According to r²SCAN ΔSCF on r²SCAN+rVV10 geometries, an N atom (in C9H17HfN2; bonded to 2 C and Hf) of the adsorbed product of the step HfCp(NMe2)3 → Hf(C5H5)(NMe2)2* + NMe2* on bare Si(100) in the p(2×2) buckled-dimer reconstruction (coverage = 0.85/nm2) (remark: not checked against measurements; the product may have lower forms) has a core-level N 1s binding-energy shift relative to N bonded to 2 C and Hf in gaseous HfCp(NMe2)3, a mean over 3 such atoms of 0.61 eV, an initial-state N 1s binding energy shift vs. N bonded to 2 C and Hf in gas-phase HfCp(NMe2)3, mean of 3 such atoms of 2.16 eV and a relaxation contribution to the N 1s BE shift relative to N bonded to 2 C and Hf in the free HfCp(NMe2)3 molecule, a mean over 3 such atoms of -1.55 eV.
According to r²SCAN ΔSCF on r²SCAN+rVV10 geometries, an N atom (bonded to 2 C and Sn; N-C 1.44 Å, N-Sn 2.04 Å) of intact adsorbed Sn(NMe2)4 on pristine β-Si3N4(0001) (coverage = 0.67/nm2) (remark: not checked against measurements; the surface is metastable, as it has a lower form) has a ΔEB(N 1s) vs. gas-phase Sn[N(CH3)2]4 (N bonded to 2 C and Sn) of 0.61 eV, a N 1s XPS binding energy shift due to initial-state effects, relative to N attached to 2 C and Sn in tetrakis(dimethylamino)tin (TDMASn) vapor of 1.42 eV and a final-state component of the N 1s XPS shift relative to N with 2 C and Sn neighbors in gaseous tetrakis(dimethylamido)tin of -0.81 eV.
According to HSE06 ΔSCF on r²SCAN+rVV10 geometries, an N atom (bonded to 2 H and C, and to Zn of the surface; donating an H bond to S) of intact adsorbed aniline on bare zinc-blende ZnS(110) (coverage = 0.82/nm2) (remark: not checked against measurements) has a N 1s core-level shift with respect to N bound to 2 H and C in gaseous aniline of 0.39 eV.
According to PBEsol ΔSCF on HSE06 geometries, an N atom (bonded to 3 Si at 1.65 to 1.71 Å; 4.6 Å from the defect's centre; 3.7 Å into the amorphous Si3N4 from the interface at the N face (000-1) of Al0.25Ga0.75N) at an N vacancy (charge -1; 0.8 Å into the Al0.25Ga0.75N from the interface at the N face (000-1) of Al0.25Ga0.75N) in a stack of Si3N4/Al0.25Ga0.75N structure with polar interfaces (remark: atoms' shifts narrowly missed their lab check; one small model of the interface; includes this model's interface dipole) has a ΔEB(N 1s) with respect to the mean EB inside the Al0.25Ga0.75N without the defect of -0.49 eV, a N 1s core-level shift in the initial-state approximation, relative to the average for atoms inside the Al0.25Ga0.75N in the absence of the defect of -1.31 eV and a final-state contribution to the N 1s binding-energy shift relative to the mean line inside defect-free Al0.25Ga0.75N of 0.82 eV.
At the HSE06 ΔSCF on r²SCAN+rVV10 geometries level, an N atom (in C4H13N2OSn; bonded to 2 C and Sn, and to Hf of the surface) of the adsorbed product of the step O-Sn(NMe2)3* + H2O → O-Sn(NMe2)2(OH)* + HNMe2 (earlier: Sn(NMe2)4 binds at O-H and loses NMe2 as HNMe2) on hydroxylated monoclinic HfO2(-111), with 2.3 terminal OH and 2.3 bridging OH per nm² (coverage 0.76 per nm²) (remark: not checked against measurements; the product may have lower forms) shows a ΔEB(N 1s) vs. gas-phase Sn[N(CH3)2]4 (N bonded to 2 C and Sn) of 0.16 eV.
According to PBEsol ΔSCF on r²SCAN+rVV10 geometries, an N atom (in C7H12HfNO; bonded to 2 C and Hf) of the adsorbed product of the step O-Hf(C5H5)(NMe2)2* + H2O → O-Hf(C5H5)(NMe2)(OH)* + HNMe2 (earlier: HfCp(NMe2)3 binds at O-H and loses NMe2 as HNMe2) on α-cristobalite SiO2(101) with 4.9 single silanols per nm² (coverage 0.61 per nm²) (remark: not checked against measurements; the product may have lower forms) has a core-level N 1s binding-energy shift relative to N bonded to 2 C and Hf in gaseous HfCp(NMe2)3, a mean over 3 such atoms of 0.58 eV.
At the r²SCAN ΔSCF on HSE06 geometries level, an N atom (bonded to 1 Al at 1.92 Å and 3 Ga at 1.94 to 1.97 Å; 3.2 Å from the defect's centre; 1.0 Å into the Al0.25Ga0.75N from the interface at the Ga face (0001) of GaN) at an N vacancy (charge +1; 1.6 Å into the GaN from the interface at the Ga face (0001) of GaN) in a stack of pseudomorphic Al0.25Ga0.75N on GaN(0001) (remark: atoms' shifts narrowly missed their lab check; one small model of the interface; the alloy is an ordered stand-in; includes this model's interface dipole) shows a ΔEB(N 1s) with respect to the mean EB inside the GaN without the defect of 0.38 eV.
At the HSE06 ΔSCF on r²SCAN+rVV10 geometries level, an N atom (in C4H10N; bonded to 2 C, and to 2 Zn of the surface) of the adsorbed product of the step SiH2(NEt2)2 → SiH2(NEt2)* + NEt2* on bare wurtzite ZnO(10-10) (coverage 0.75 per nm²) (remark: not checked against measurements; the product may have lower forms) shows a N 1s binding energy shift with respect to N bonded to 2 C and Si in vapour-phase SiH2(NEt2)2 of -0.42 eV.
At the HSE06 ΔSCF on r²SCAN+rVV10 geometries level, an N atom (in C6H16NSi; bonded to 2 C and Si, and to Al of the surface) of the adsorbed product of the step SiH3* → SiH2* + H* (earlier: SiH3(NiPr2) dissociates at its bond to NiPr2) on bare α-Al2O3(0001) (coverage 0.73 per nm²) (remark: not checked against measurements; the product may have lower forms) shows a N 1s binding energy shift relative to N bonded to 2 C and Si in gas-phase SiH3(NiPr2) of -0.57 eV.
At the PBEsol ΔSCF on r²SCAN+rVV10 geometries level, an N atom (in H3N2; bonded to H and N, and to In of the surface) of the adsorbed product of the step N2H4 → NHNH2* + H* (N2H4 dissociates at a bond to H) on bare, unpassivated (110) InP (coverage = 0.68/nm2) (remark: not checked against measurements; the product may have lower forms) shows a chemical shift ΔEb of the nitrogen 1s binding energy relative to nitrogen bonded to 2 hydrogen atoms and to nitrogen in N2H4 vapour of -3.22 eV.
According to HSE06 ΔSCF on r²SCAN geometries, the Li_Al-Ge_Al associate in aluminium nitride (AlN) (charge -1, atom: N with 1 Ge at 1.82 Å, 2 Al at 1.85 Å and 1 Li at 2.06 Å, 1.8 Å from the defect) (remark: such values missed their lab check) has a N 1s core-level shift (CLS) referenced to the ideal bulk crystal of -0.71 eV.
According to r²SCAN ΔSCF on r²SCAN+rVV10 geometries, an N atom (bonded to 2 C and Sn; one of 2 alike) of intact adsorbed Sn(NMe2)4 on bare Cu(111) (coverage 0.67 per nm²) (remark: not checked against measurements; partly dissociated, with a bond stretched by over 18%; at best metastable, as a reacted form is lower) has a vacuum-referenced N 1s binding-energy shift (using the adsorbate-free surface work function) relative to N bonded to 2 C and Sn in gaseous Sn(NMe2)4 of -1.32 eV, a N 1s initial-state CLS (vs. N bonded to 2 C and Sn in gas-phase TDMASn, adsorbate-free surface work function added) of 0.58 eV and a final-state (screening) part of the N 1s shift (relative to N bonded to 2 C and Sn in gaseous Sn(NMe2)4, after adding the adsorbate-free surface's work function) of -1.90 eV.
According to PBEsol ΔSCF on r²SCAN+rVV10 geometries, an N atom (in N2, which has no bond to the surface; bonded to N; accepting an H bond from O; one of 2 alike) of reacted N2O (split into N2 (with no bond to the surface) and O (on Si)) on Si0.5Ge0.5(100), with OH on each dimer's Si and H on its Ge, on alternate sides of the row (coverage 0.82 per nm²) (remark: not checked against measurements; one random arrangement of the alloy; other products may be lower; less sure, as electrons probably drifted into a level that the hole pulls down; a charge-transfer final state, so the main line may lie higher) has a chemical shift ΔEb of the nitrogen 1s binding energy relative to nitrogen bonded to nitrogen in N2O vapour of -2.80 eV.
At the RPBE ΔSCF on r²SCAN+rVV10 geometries level, an N atom (in C2H6N; bonded to 2 C, and to 2 Mo of the surface; one of 2 alike) of the adsorbed product of the step Ti(NMe2)3* → Ti(NMe2)2* + NMe2* (earlier: Ti(NMe2)4 dissociates at its bond to NMe2) on pristine Mo(110) (coverage = 0.89/nm2) (remark: not checked against measurements; the product may have lower forms) shows a N 1s binding energy shift with respect to N bound to 2 C and one Ti in gas-phase TDMAT (work function of the adsorbate-free surface added) of 0.16 eV.
According to RPBE ΔSCF on r²SCAN+rVV10 geometries, an N atom (bonded to 2 C and Mo) of intact adsorbed Mo(NtBu)2(NMe2)2 on pristine Ru(0001) (coverage = 0.63/nm2) (remark: not checked against measurements; partly dissociated, with a bond stretched by over 18%) has a core-level N 1s binding-energy shift (relative to N bonded to 2 C and Mo in gaseous Mo(NtBu)2(NMe2)2, after adding the adsorbate-free surface's work function) of -0.34 eV.
At the r²SCAN ΔSCF on r²SCAN+rVV10 geometries level, an N atom (in C2H6N; bonded to 2 C, and to 2 Ir of the surface) of the adsorbed product of the step Ti(NMe2)3* → Ti(NMe2)2* + NMe2* (earlier: Ti(NMe2)4 dissociates at its bond to NMe2) on pristine Ir(111) (coverage = 0.98/nm2) (remark: not checked against measurements; the product may have lower forms) shows a N 1s binding energy shift with respect to N bound to 2 C and one Ti in gas-phase TDMAT (work function of the adsorbate-free surface added) of 1.41 eV, an initial-state part of the N 1s shift (relative to N bonded to 2 C and Ti in gaseous Ti(NMe2)4, after adding the adsorbate-free surface's work function) of 4.11 eV and a final-state (screening) part of the N 1s shift (relative to N bonded to 2 C and Ti in gaseous Ti(NMe2)4, after adding the adsorbate-free surface's work function) of -2.70 eV.